Calculated properties

Q: What does r2SCAN give for Cu$_{5}$Ag (P4/mmm)?
A: The formation energy is 0.06 eV per atom.

Task: estimate the r2SCAN+rVV10 result for CsAgZnSe2 (Cmme).
Answer: formation energy -0.87 eV per atom

Q: What does r2SCAN give for ScMgAu$_{2}$ (P4/mmm)?
A: The formation energy is -0.75 eV per atom.

Task: estimate the r2SCAN result for Cu2UO2(AsO4)2 (C2/m).
Answer: formation energy -1.70 eV per atom

Q: What does r2SCAN give for Ca$_{3}$Cu$_{8}$Ag (R3m)?
A: The formation energy is -0.08 eV per atom.

Q: What does r2SCAN+U give for Cr$_{2}$Am(P$_{2}$O$_{7}$)$_{2}$ (P$\bar{1}$)?
A: The formation energy is -2.59 eV per atom.

Q: What does r2SCAN+rVV10 give for Cs$_{2}$GeI$_{2}$Br$_{2}$ (I4/mmm)?
A: The formation energy is -1.33 eV per atom.

Task: estimate the r2SCAN+U result for RbNa$_{2}$NpI$_{6}$ (R3).
Answer: formation energy -1.51 eV per atom